near-interfacial O_i defect in an a-Hf0.5Zr0.5O2/a-SiO2 stack, distance to interface 2 = 5.8 Å, in a-Hf0.5Zr0.5O2, CN(O) = 2 at q = +2, CN(Hf) = 1 and CN(Zr) = 2 at q = -2 by HISS (remark: one site in one model; a metastable level in HSE06; its depth differs with its charge; the same calculation in HSE06 missed its lab check) => thermodynamic charge-state transition energy (+2/+1) measured from the valence band top of amorphous Hf0.5Zr0.5O2 1.95 eV, thermodynamic charge-state transition energy (+1/0) measured from the valence band top of amorphous Hf0.5Zr0.5O2 1.35 eV, thermodynamic charge-state transition energy (0/-1) measured from the valence band top of amorphous Hf0.5Zr0.5O2 3.11 eV